DFT results

SiOH* → OH* + Si* on Mo(111) / harmonic transition-state theory on RPBE//rev-vdW-DF2 / log10 of the forward rate constant in s⁻¹ (200 °C): 11.4 / log10 of the forward rate constant in s⁻¹ (300 °C): 11.7 / log10 of the forward rate constant in s⁻¹ (400 °C): 11.9 / log10 of the backward rate constant in s⁻¹ (300 °C, per site at unit coverages): 7.4
2×1-reconstructed Si(100) slab with both atoms of every dimer singly H-terminated, Cl atom (bonded to Si of the surface) of reacted ClF3 (split into Cl (on Si) and 3 × F (on Si)), coverage 0.85 per nm² / HSE06 ΔSCF on r2SCAN+rVV10 geometries (remark: other products may be lower) / core-level Cl 2p3/2 binding energy (from the vacuum level of the adsorbate-free surface, calibrated to one measured line): 203.76 eV
amorphous In-Zn oxide (In:Zn = 1:1), O atom (bonded to 2 In and 2 Zn; 3.75 Å from the defect) at an O vacancy holding two H (charge +2; as one H on metal and a hydroxyl; the missing O was bonded to 4 In; nearest metals In at 1.9 Å, In at 2.2 Å, In at 2.3 Å, In at 2.3 Å and Zn at 3.5 Å) / LAK on r2SCAN geometries (remark: such values missed their lab check; a learned potential made the glass) / quadrupole coupling C_Q of ¹⁷O: 3.39 MHz
bare Ru(0001), C atom (in C14H17Ru; bonded to 2 H and C, and to 2 Ru of the surface) of the adsorbed product of the step Ru(EtCp)2 → C14H17Ru* + H* (Ru(EtCp)2 dissociates at a C-H bond of an ethyl's CH3), coverage 0.99 per nm² / RPBE ΔSCF on r2SCAN+rVV10 geometries (remark: not checked against measurements; the product may have lower forms) / core-level C 1s binding-energy shift (relative to C bonded to H, 2 C and Ru in gaseous Ru(EtCp)2, 1.43, 1.43 and 2.18 Å from its heavy neighbours, after adding the adsorbate-free surface's work function): -0.53 eV
Al3Ta in I4/mmm, tetragonal, (110) facet, D022 structure, 16.3 Å slab, relaxed in the 1×1 cell, cut between atomic planes 1.36 Å apart, with Al outermost on one side and Ta and Al on the other, on the side cut with Ta and Al outermost, for the Ta atom 1.17 Å below the outermost atom / r2SCAN meta-GGA / outward displacement from the bulk site: -1.14 Å / lateral displacement from the bulk site: 2.52 Å / Bader charge: -0.74 e / shortest Ta-Al distance: 2.713 Å
gaseous CH4 / ωB97X-D3(BJ) / dipole moment: 0.00 D
gas-phase reaction GaMe2Et → GaMe2 + Et / r2SCAN-D4//PBE0-D3(BJ) (remark: not checked against measurements) / bond dissociation enthalpy at 298 K: 268.6 kJ/mol
CH2 + N⁺ + 2e⁻ channel in the electron ionization of gas-phase H2CN, parent molecule: methaniminyl radical / PBE0-D3(BJ)//ωB97X-D3(BJ) (remark: not checked against measurements) / thermochemical threshold energy at 0 K: 21.13 eV
gas-phase dissociative electron attachment e⁻ + CuCl(C2Me2) → CuCl⁻ + MeC≡CMe, C2Me2: 2-butyne / r2SCAN-D4//ωB97X-D3(BJ) (remark: not checked against measurements) / thermochemical threshold energy at 0 K: 0.57 eV
surface reaction SiH3SiH2_ads → SiH3_ads + SiH2_ads at the Ni/Si-terminated (111) surface of NiSi / rev-vdW-DF2 (remark: the saddle has no imaginary mode on a rigid slab; an earlier saddle may be higher) / Si-Si distance in the transition state (breaking bond): 3.02 Å / net Bader charge on the adsorbate in the transition state: 0.08 e / zero-point correction to the forward barrier: -0.03 eV
a free-standing (112) film of 8 cation layers cut from tetragonal (P42/nmc) HfO2, indexed on a 3.6 × 3.6 × 5.2 Å cell, with 1 × (3 O replaced by 2 N) on each face per 36 Å² cell / r2SCAN+rVV10 (remark: not checked against measurements; the film left that phase as it relaxed, and what it became depends on the search) / excess stress per face along the cell's 5.04 Å edge (positive if tensile): -2.73 N/m / excess stress per face perpendicular to the cell's 5.04 Å edge (positive if tensile): 7.24 N/m / magnitude of the shear excess stress per face along the cell's 5.04 Å edge: 0.01 N/m
SnO2 (rutile), stress-free, space group P42/mnm, the ideal rutile cell's axes a ≤ b / GGA-PBEsol (remark: the same calculation in r2SCAN+rVV10 missed its lab check) / soft-mode frequency along a: 220 cm-1 / soft-mode frequency along b: 220 cm-1 / soft-mode frequency along c: 447 cm-1
single Rh adatom at an A-type step on Rh(111) with Bi in every other edge site / RPBE (remark: the same calculation in r2SCAN+rVV10 missed its lab check on barriers; the adatom is metastable, as it's lower once it enters or rearranges the surface; the added element's arrangement is assumed) / hopping barrier on the upper terrace: 0.119 eV / hopping barrier along the step's foot: 0.567 eV / barrier for descending the step by a hop, from its upper edge: 1.028 eV / Ehrlich-Schwoebel barrier by a hop (descent saddle less terrace saddle): 1.022 eV / barrier for descending the step by exchange, from its upper edge: 0.219 eV / Ehrlich-Schwoebel barrier by exchange (descent saddle less terrace saddle): 0.212 eV
a-InGaZnO (In:Ga:Zn = 1:1:4), Zn atom (bonded to 4 O and 1 H; to 4 O without the defect; 1.89 Å from the defect) at an O vacancy holding one H (charge +1; as H on metal; the missing O was bonded to 2 Ga and 1 Zn; nearest metals Zn at 1.9 Å, Ga at 1.9 Å, Ga at 1.9 Å, Ga at 3.2 Å and Ga at 3.4 Å) / r2SCAN meta-GGA (remark: not checked against measurements; a learned potential made the glass; without the cell's charged background, about 0.2 eV higher per unit of positive charge; with the core hole its sign may differ) / initial-state Zn 1s binding-energy shift (relative to its element's mean in the defect-free film): 0.83 eV / initial-state Zn 1s binding-energy shift (relative to the same atom without the defect): 0.76 eV
ZnInGaO4 in R3m, Hf on Ga's site, ordered model, charge +1, no free-carrier scattering, 1e20 defects/cm³, averaged over directions / HSE06 (partly with r2SCAN force constants) + T-matrix and Boltzmann transport (remark: the same calculation in r2SCAN missed its lab check on dopants that give free carriers; the defect's scattering is probably a little low; the real, disordered material conducts heat much less well) / lattice thermal conductivity at 300 K (with only the defect's force-constant change): 24.6 W/(m K)
clean NiAl(110), W atom (bonded to 6 F, and to Ni of the surface) of intact adsorbed WF6, coverage 1.08 per nm² / r2SCAN ΔSCF on r2SCAN+rVV10 geometries (remark: not checked against measurements; partly dissociated, with a bond stretched by over 18%; may be in another magnetic state; at best metastable, as a reacted form is lower; less sure for a transition metal in a compound) / core-level W 4f7/2 binding-energy shift (relative to W bonded to 6 F in gaseous WF6, after adding the adsorbate-free surface's work function): -7.25 eV / initial-state part of the W 4f7/2 shift (relative to W bonded to 6 F in gaseous WF6, after adding the adsorbate-free surface's work function): -2.54 eV / final-state (screening) part of the W 4f7/2 shift (relative to W bonded to 6 F in gaseous WF6, after adding the adsorbate-free surface's work function): -4.71 eV
Y-doped polar orthorhombic Hf0.5Zr0.5O2 (Pca2₁) with Y on 6.25% of cation sites and charge-compensating vacancies on 1.56% of O sites, (001) film at +3% biaxial strain, one quasi-random Hf15Zr15Y2O63 cell, uniform polarization reversal through the tetragonal structure / r2SCAN+rVV10 (remark: not checked against measurements; the tetragonal structure is no minimum here, so the path may pass by others) / energy of the reversed state relative to the start, with the dopants left in place: 13.7 meV per formula unit / spontaneous polarization (half the charge switched along c): 37.0 μC/cm²
CoSi in P2_13, cubic, freestanding NW (wire axis ∥ [111], D = 0.59 nm), 20 atoms per repeat, as Co10Si10 / r2SCAN meta-GGA (remark: this method missed its lab check on elements' work functions; magnetic here, unlike the bulk, perhaps spuriously) / work function: 4.52 eV
zinc blende GaP in F-43m, cubic, Sb incorporated on the P sublattice, neutral, 1e20 defects/cm³ / HSE06 (partly with r2SCAN force constants) + T-matrix and Boltzmann transport (remark: the same calculation in r2SCAN missed its lab check) / mean phonon-defect scattering rate (0.5 THz): 0.017 ns⁻¹ / mean phonon-defect scattering rate (1 THz): 0.35 ns⁻¹ / mean phonon-defect scattering rate (1.5 THz): 3.2 ns⁻¹ / mean phonon-defect scattering rate (2 THz): 40 ns⁻¹ / mean phonon-defect scattering rate (3 THz): 53 ns⁻¹
ZnO in P6_3mc, hexagonal, wurtzite structure, in shear on (11-22) along [11-2-3], other stresses relaxed / r2SCAN meta-GGA (remark: on a k-mesh that may miss the band edges) / calculated band gap (at 15.9% shear strain): 1.27 eV / calculated band gap (at 17.5% shear strain): 1.29 eV / calculated band gap (at 18.4% shear strain): 1.30 eV / calculated band gap (at 19.2% shear strain): 1.34 eV / calculated band gap (at 21% shear strain): 1.41 eV
FeSi-type RuSi in P2_13, cubic, Se incorporated on the Si sublattice / DD-RSH-CAM (remark: a charge may not be stable; a further charge may be stable; this method missed its lab check) / highest stable charge: 2 e
wurtzite AlN with Lu on 16.7% of the cation sites, stress-free, one quasi-random Al40Lu8N48 cell, uniform polarization reversal through the layered hexagonal structure / GGA-PBEsol (remark: not checked against measurements) / switching barrier: 163.1 meV per formula unit / energy of the reversed state relative to the start, with the dopants left in place: 2.5 meV per formula unit / spontaneous polarization (half the charge switched along c): 120.8 μC/cm²
a-InGaZnO (In:Ga:Zn = 2:2:1), In atom (bonded to 6 O at 2.05 to 2.47 Å), defect-free, quenched sample 8 / r2SCAN meta-GGA (remark: such values missed their lab check, which had only other elements; a learned potential made the glass; the sign means little, as η is near 1) / quadrupole coupling C_Q of ¹¹⁵In: 217 MHz / field-gradient asymmetry η: 0.90
Ru65C35 in the amorphous state, melt-quenched, atoms at rest / LDA + Kubo-Greenwood on PBEsol geometries (remark: the same calculation in r2SCAN missed its lab check on glasses; some light atoms bonded to each other; not fully relaxed; a learned potential made the glass) / residual resistivity: 131 μΩ cm
2×1-reconstructed Ge(100) slab with both atoms of every dimer singly H-terminated, Hf atom (in C6H18HfN3; bonded to 3 N, and to Ge of the surface) of the adsorbed product of the step Ge-H* + Hf(NMe2)4 → Ge-Hf(NMe2)3* + HNMe2, coverage 0.78 per nm² / HSE06 ΔSCF on r2SCAN+rVV10 geometries (remark: not checked against measurements; the product may have lower forms; less sure, as electrons probably drifted into a level that the hole pulls down; less sure for a transition metal in a compound) / core-level Hf 4f7/2 binding-energy shift (relative to Hf bonded to 4 N in gaseous Hf(NMe2)4): -0.22 eV
amorphous In-Ga-Zn oxide (In:Ga:Zn = 5:1:3), O atom (bonded to 4 In; 2.81 Å from the defect) at interstitial H (charge -1; as H on metal; nearest metals In at 2.0 Å, In at 2.1 Å, In at 2.3 Å, Zn at 2.8 Å and Ga at 3.4 Å) / HSE06 on r2SCAN geometries (remark: such values missed their lab check; a learned potential made the glass; usually not the lowest form at this charge) / quadrupole coupling C_Q of ¹⁷O: -3.08 MHz
monoclinic Ga2O3, native O interstitial, charge +1, spin 1/2, about C1 symmetry, nucleus: Ga with 6 O at 1.90 to 2.03 Å, 2.0 Å from the atom with the most spin / HSE06 hybrid DFT (remark: the isotropic part lacks core polarization) / principal ⁶⁹Ga hyperfine value (smallest in size): -15.4 MHz / principal ⁶⁹Ga hyperfine value (middle in size): -22.0 MHz / principal ⁶⁹Ga hyperfine value (largest in size): -22.5 MHz
HNMe2 adsorbed on amorphous SiO2 with 4.1 OH per nm², coverage 0.69 per nm², intact / CCSD(T)-corrected RPA+rSE//r2SCAN+rVV10 (remark: this method missed its lab check; one small patch, and a learned potential made the glass; the surface is metastable, as it has a lower form; at best metastable, as a reacted form is lower in r2SCAN+rVV10) / adsorption energy (negative if bound): -0.87 eV
W(110) (clean surface), reaction ethanedithiol → S* + C2H4* + S* + H* + H* (in which further bonds part too; ethanedithiol = 1,2-ethanedithiol), 1.13 nm² cell, gas at 10 Pa / transition-state theory on optB88-vdW//r2SCAN+rVV10 (remark: r2SCAN+rVV10 missed its lab check on sticking probabilities; other bonds change too; the saddle covers only part of the step; the saddle may be that of another motion; with estimated vibrations) / log10 of the rate constant of the reaction from the adsorbed state in s⁻¹ (250 °C): 10.8
wurtzite GaN with 4.17% Li and 8.33% Ti on the cation sublattice, stress-free, one quasi-random Ga42Ti4Li2N48 cell, single domain / DFT-LDA (remark: not checked against measurements) / piezoelectric constant e33: 0.87 C/m² / piezoelectric constant e31: -0.43 C/m² / piezoelectric constant e15: -0.28 C/m² / piezoelectric constant e31,f of a clamped film: -0.69 C/m²
amorphous Si3N4 with 4.3 NH2 and 4.3 NH per nm², reaction NMe3 → C3H9N* (in which the surface's N-Si bond parts; NMe3 = trimethylamine), 1.16 nm² cell / HSE06-D3(BJ)//r2SCAN+rVV10 (remark: not checked against measurements; its edge-sharing tetrahedra may be unusually reactive; one patch of a glass that a learned potential made; other bonds change too; the slab has a lower form) / reaction energy (from the separated reactants to the adsorbed products): -0.40 eV
isolated Cr atom on substrate-free 1H-MoS2 single layer with a same-side S vacancy pair on nearest-neighbour sites of the upper face, where it lands from above, in a periodic sheet of 79 atoms / HSE06+rVV10 on r2SCAN+rVV10 geometries / highest filled level relative to the vacuum (on the atom's side): -5.77 eV / lowest empty level relative to the vacuum (on the atom's side): -4.61 eV